Q: What does HSE06 hybrid DFT give for a lanthanum–oxygen divacancy (V_La–V_O) in A-type La2O3 (charge -2, spin 1/2, on the O site with 4 La at a mean 2.39 Å, about Cs symmetry, nucleus: O with 6 La at 2.65 to 2.88 Å, 5.11 Å from the atom with the most spin)?
A: The ¹⁷O HFC principal value A_ii (lowest in magnitude) is -1.82 MHz, the ¹⁷O HFC principal value A_ii (second largest in magnitude) is -1.99 MHz, the oxygen-17 hyperfine interaction tensor eigenvalue farthest from zero is -5.83 MHz and the core-polarization contribution to the ¹⁷O isotropic hyperfine coupling constant is 0.51 MHz.